* monoclinic Sn₂BiAsSe₂S₃ in Cm, No. 8: PET-OMat-S (machine-learned potential) formation energy per atom -0.3 eV/atom
* monoclinic Ti₃Si₂O in C2/m, No. 12: LDA (remark: doubtful: it includes the strain energy of another functional's geometry) formation energy per atom -1.2 eV/atom